## missing O atom with H added, near the boundary of amorphous HfO2 on amorphous In2O3, 0.0 Å into the a-HfO2 from interface 1
HSE06 results
remark: one site in one model; a lower structure may be missing; the passivant doesn't stay bonded at the defect; binding against interstitial H probably comes from the glass's unlike sites, not an attraction; includes a wider rearrangement of the stack; its depth differs with its charge; not checked against measurements
binding energy (positive if bound) relative to interstitial H 5.4 Å into the amorphous HfO2 (Fermi level at mid-gap of amorphous In2O3): 0.59 eV